DFT results

Within DFT-r2SCAN, PaF4 (P-421c, No. 114) is found to have a nearest neighbours (Pa–F) of 2.28 Å.

Within r2SCAN+rVV10, AlCl4 (P-1, No. 2) is found to have a nearest neighbours (Cl–Cl) of 2.02 Å and a nearest neighbours (Al–Cl) of 2.10 Å.

ordered Hf0.4Zr0.6 (C2/c, No. 15) was studied in DFT-r2SCAN, where its nearest neighbours (Hf–Zr) equals 3.15 Å.

Within r2SCAN+rVV10, C26H28Cl2CuN4Se4 (P-1, No. 2) is found to have a nearest neighbours (H–C) of 1.08 Å, a nearest neighbours (N–C) of 1.32 Å, a nearest neighbours (C–Se) of 1.92 Å, a nearest neighbours (N–Cu) of 1.96 Å and a nearest neighbours (Cu–Cl) of 2.30 Å.

CaGaAl (P-6m2, No. 187) was studied in DFT-r2SCAN, where its nearest neighbours (Ga–Al) equals 2.54 Å and its nearest neighbours (Ca–Ga) equals 3.26 Å.

Within r2SCAN+U, ZnCrSi4O10 (P4/ncc, No. 130) is found to have a nearest neighbours (Si–O) of 1.61 Å, a nearest neighbours (Cr–O) of 2.05 Å and a nearest neighbours (Zn–O) of 2.08 Å.

CsNiS (C2/m, No. 12) was studied in r2SCAN+rVV10, where its nearest neighbours (Ni–S) equals 2.14 Å and its nearest neighbours (Cs–Ni) equals 3.33 Å.

Sc2NiSn (P21/m, No. 11) was studied in DFT-r2SCAN, where its nearest neighbours (Sc–Ni) equals 2.72 Å and its nearest neighbours (Ni–Sn) equals 2.73 Å.

Within DFT-r2SCAN, Na4Mn3USe8 (R-3m, No. 166) is found to have a nearest neighbours (Mn–Se) of 2.64 Å, a nearest neighbours (U–Se) of 2.76 Å and a nearest neighbours (Na–Se) of 2.95 Å.

LiBi3S5 (C2/m) was studied in DFT-r2SCAN, where its nearest neighbours (Li–S) equals 2.53 Å and its nearest neighbours (Bi–S) equals 2.58 Å.

Within DFT-r2SCAN, Sr2Ca6IrPt (Fm-3m, No. 225) is found to have a nearest neighbours (Ca–Ir) of 2.81 Å, a nearest neighbours (Ca–Pt) of 2.88 Å and a nearest neighbours (Sr–Ca) of 4.02 Å.

Within r2SCAN+U+rVV10, TlMnSnBr5 (C2/c, No. 15) is found to have a nearest neighbours (Mn–Br) of 2.51 Å, a nearest neighbours (Sn–Br) of 2.86 Å and a nearest neighbours (Tl–Br) of 3.20 Å.

NH4PH2Se2 (Cmme) was studied in r2SCAN+rVV10, where its nearest neighbours (N–H) equals 1.03 Å, its nearest neighbours (H–P) equals 1.41 Å and its nearest neighbours (P–Se) equals 2.16 Å.

Within DFT-r2SCAN, LaNb3O9 (C2/m) is found to have a nearest neighbours (Nb–O) of 1.87 Å and a nearest neighbours (La–O) of 2.56 Å.

Within DFT-r2SCAN, MgInCrS4 (Imma, No. 74) is found to have a nearest neighbours (Mg–S) of 2.43 Å, a nearest neighbours (Cr–S) of 2.44 Å and a nearest neighbours (In–S) of 2.59 Å.

Ba2CeTiO6 (C2/m, No. 12) was studied in DFT-r2SCAN, where its nearest neighbours (Ti–O) equals 1.98 Å, its nearest neighbours (Ce–O) equals 2.23 Å and its nearest neighbours (Ba–O) equals 2.86 Å.

Within DFT-r2SCAN, PbThV2O8 (I-4m2) is found to have a nearest neighbours (V–O) of 1.71 Å, a nearest neighbours (Th–O) of 2.42 Å and a nearest neighbours (Pb–O) of 2.50 Å.

Within r2SCAN+U, MgNiCm2O6 (R-3, No. 148) is found to have a nearest neighbours (Ni–O) of 1.87 Å, a nearest neighbours (Mg–O) of 2.02 Å and a nearest neighbours (Cm–O) of 2.34 Å.

Within DFT-r2SCAN, PtSbAs (P21/c, No. 14) is found to have a nearest neighbours (Pt–As) of 2.52 Å and a nearest neighbours (Sb–As) of 2.64 Å.

Li4Y3BiS8 (R-3m, No. 166) was studied in DFT-r2SCAN, where its nearest neighbours (Li–S) equals 2.70 Å, its nearest neighbours (Y–S) equals 2.74 Å and its nearest neighbours (Bi–S) equals 2.79 Å.

K2NdErSe4 (P2/m, No. 10) was studied in r2SCAN+rVV10, where its nearest neighbours (Er–Se) equals 2.86 Å, its nearest neighbours (Nd–Se) equals 2.95 Å and its nearest neighbours (K–Se) equals 3.24 Å.

Within DFT-r2SCAN, La3Rh2In4 (P-6, No. 174) is found to have a nearest neighbours (Rh–In) of 2.81 Å, a nearest neighbours (La–Rh) of 3.01 Å and a nearest neighbours (In–In) of 3.08 Å.

Na2PuCl5 (Cmcm, No. 63) was studied in r2SCAN+rVV10, where its nearest neighbours (Pu–Cl) equals 2.64 Å and its nearest neighbours (Na–Cl) equals 2.72 Å.

Rb2Cu2HfSe4 (C2/m) was studied in r2SCAN+rVV10, where its nearest neighbours (Cu–Se) equals 2.44 Å, its nearest neighbours (Hf–Se) equals 2.69 Å and its nearest neighbours (Rb–Se) equals 3.34 Å.